Calculated properties

We ran DFT-LDA on nitratine (NaNO3) (space group R-3c) and found that its C$_{33}$ is 41.77 GPa and its C$_{44}$ is 19.50 GPa. As measured, it has a C33 of 37.4 GPa (soda niter, single crystal, 298 K) and a C44 of 11.3 GPa (nitratine, single crystal, 298 K).
When LiNbTeO6 (space group R3) is calculated with GGA-PBE, the C$_{33}$ is 245.4 GPa, the C$_{44}$ is 116.4 GPa, the VRH Poisson's ratio is 0.169, the polycrystalline P-wave velocity is 6.752 km/s, the transverse sound velocity v$_{t}$ of the polycrystalline aggregate is 4.261 km/s and the Debye characteristic temperature from elastic data is 614.0 K.
When wurtzite AlN (space group P6$_{3}$mc) is calculated with GGA-PBEsol, the C$_{33}$ is 357.3 GPa, the C$_{44}$ is 110.8 GPa, the VRH Poisson's ratio is 0.253, the empirically predicted hardness H$_{V}$ is 18.01 GPa, the polycrystalline P-wave velocity is 10.54 km/s and the transverse sound velocity v$_{t}$ of the polycrystalline aggregate is 6.059 km/s. Experiment gives it a C33 of 389 GPa, a C44 of 118 GPa, a Poisson's ratio of 0.25 (ceramic, 298 K), a Knoop hardness of 1200 kgf/mm², or 11.77 GPa (ceramic, 100 g load), a longitudinal speed of sound of 10.4 km/s and a transverse speed of sound of 6.28 km/s (ceramic).
When LiBiF$_{4}$ (space group R-3m) is calculated with PBE+D3, the C$_{33}$ is 45.26 GPa, the C$_{44}$ is 28.52 GPa, the VRH Poisson's ratio is 0.344, the polycrystalline P-wave velocity is 3.588 km/s, the transverse sound velocity v$_{t}$ of the polycrystalline aggregate is 1.749 km/s and the Debye characteristic temperature from elastic data is 242.3 K.